Computed values

We ran HSE06 + spin-orbit coupling on an InAs0.125P0.875/In0.5625Ga0.4375As heterostructure on InP(110) and found that its electron barrier from the first layer into the second is -0.278 eV, its hole barrier from the first layer into the second is -0.358 eV, its calculated first layer's gap is 1.244 eV and its calculated second layer's gap is 0.608 eV.
When a KNbO3/PbSnO3 heterostructure on KNbO3(001) is calculated with a dielectric-dependent hybrid + spin-orbit coupling (remark: this method failed a lab check: barrier for electrons), the electron barrier from the first layer into the second is 0.670 eV.
When an In0.125Al0.1875Ga0.6875N/GaN heterostructure on GaN(10−10) is calculated with HSE06 + spin-orbit coupling, the electron barrier from the first layer into the second is 0.128 eV, the calculated first layer's gap is 3.024 eV and the calculated second layer's gap is 3.222 eV.
When a ZnS0.9375Te0.0625/ZnS0.5625Se0.4375 heterostructure on Hg0.1875Zn0.8125S(001) is calculated with HSE06 + spin-orbit coupling, the electron barrier from the first layer into the second is -0.004 eV, the hole barrier from the first layer into the second is 0.005 eV, the calculated first layer's gap is 2.816 eV and the calculated second layer's gap is 2.817 eV.
We ran HSE06 + spin-orbit coupling on a Hg0.125Zn0.875S0.1875Se0.8125/GaAs heterostructure on GaAs(110) (remark: this method failed a lab check: barrier for electrons) and found that its electron barrier from the first layer into the second is 0.191 eV.
We ran HSE06 + spin-orbit coupling on an In0.375Al0.0625Ga0.5625As0.25P0.75/Al0.3125Ga0.6875As heterostructure on GaAs(001) and found that its electron barrier from the first layer into the second is 0.095 eV, its hole barrier from the first layer into the second is -0.174 eV, its calculated first layer's gap is 1.796 eV and its calculated second layer's gap is 1.718 eV.
We ran a dielectric-dependent hybrid + spin-orbit coupling on a La0.5Y0.5InO3/LaSc0.5In0.5O3 heterostructure on LaSc0.5In0.5O3(001) (remark: this method failed a lab check: barrier for electrons) and found that its electron barrier from the first layer into the second is 1.608 eV.
We ran HSE06 + spin-orbit coupling on In0.875Al0.125As/In0.1875Al0.8125As0.5Sb0.5 on InP(001) and found that its electron barrier from the first layer into the second is 0.972 eV, its hole barrier from the first layer into the second is -0.071 eV, its calculated first layer's gap is 0.600 eV and its calculated second layer's gap is 1.501 eV.
We ran a dielectric-dependent hybrid + spin-orbit coupling on KNbO3/KNb0.5Sb0.5O3 on NaNbO3(001) (remark: this method failed a lab check: barrier for electrons) and found that its electron barrier from the first layer into the second is 1.512 eV.
We ran HSE06 + spin-orbit coupling on In0.5625Al0.4375As0.5625Sb0.4375/InAs on InAs(110) and found that its electron barrier from the first layer into the second is -0.759 eV, its hole barrier from the first layer into the second is 0.158 eV, its calculated first layer's gap is 0.901 eV and its calculated second layer's gap is 0.300 eV.
We ran HSE06 + spin-orbit coupling on an In0.5Ga0.5P/In0.125Ga0.875As heterostructure on GaAs(001) and found that its electron barrier from the first layer into the second is -0.324 eV, its hole barrier from the first layer into the second is -0.527 eV, its calculated first layer's gap is 1.940 eV and its calculated second layer's gap is 1.089 eV.
When an InAs/Al0.25Ga0.75As0.125Sb0.875 heterostructure on InAs(110) is calculated with HSE06 + spin-orbit coupling, the electron barrier from the first layer into the second is 0.996 eV, the hole barrier from the first layer into the second is -0.471 eV, the calculated first layer's gap is 0.300 eV and the calculated second layer's gap is 0.826 eV.